First-principles data

Hf3GeSi5 (331) (Cmcm); DFT-r2SCAN; vacuum work function: 4.4 eV